Computed values

| Formula | Symmetry | System | Method | Remark | Result | observed |
|---|---|---|---|---|---|---|
| CuCa3N2O | P4/mmm | - | DFT-LDA | - | calculated band gap Eg 0.00 eV | - |
| ZnTa3 | Pm-3n | on the lattice of Ta3Au | PET-MAD-S 1.6 (machine-learned potential) | - | aggregate compressional wave velocity VP 3.761 km/s; isotropic aggregate VS 1.934 km/s; θD from the mean sound velocity 247.5 K | - |
| brookite TiO2 | Pbca | -0.75% uniaxial strain along [100] | GFN1-xTB (tight binding) | doubtful | effective mass of electrons 2.80 m_e | unstrained TiO2 (anatase, I41/amd): electron mass = 1 m_e (smallest effective mass, slightly oxygen-deficient) |
| Cd2STe | R3m | - | HSE06 hybrid DFT | - | calculated band gap Eg 0.84 eV | - |